First-principles data

tin (space group I41/amd) (white-tin-type structure, (010)[001] shear, other stresses relaxed) was studied in r²SCAN (remark: so low a stress is rough, and there may be a later peak), where its true shear stress at a shear strain of 7.9% equals 1.42 GPa, its true shear stress at a shear strain of 8.8% equals 1.03 GPa and its true shear stress at a shear strain of 10.5% equals 0.95 GPa.
the Hf-O bond-breaking reaction in aqueous etching of Hf silicate by the F⁻ ion (cluster model HfF3-OSi(OH)3) (extra explicit waters: 3, etchant: 1 M, path: new group binds to the metal first) was studied in ωB97M-V/C-PCM//B3LYP-D4 (remark: this method missed its lab check; includes the metal's uptake of water; the metal may hold too few waters; forms with a further bridge, which can be much lower, were left out), where its free energy at 25 °C of the third activated complex (cleavage of the Hf-O bond) with the separated reactants taken as zero equals -122.9 kJ mol⁻¹.
Within r²SCAN+rVV10//rev-vdW-DF2, the reaction Ni(CH2CHCH)* → Ni* + CH2CHCH* on Al-terminated NiAl(100) (remark: the same calculation in rev-vdW-DF2 missed its lab check) is found to have an E_TS − E_IS, with the adsorbed reactant as initial state of 0.66 eV.
Within HSE06, an As dangling bond (backed by two Ga and one As) with O in place of the As near the interface of Al2O3 on As-terminated GaAs(001) (in GaAs, 1.2 Å from the lower As-terminated GaAs(001)/Al2O3 interface (no. 2)) (remark: one site in one model; this method missed its lab check) is found to have a (-1/-2) charge transition level above the VBM of GaAs of 0.75 eV.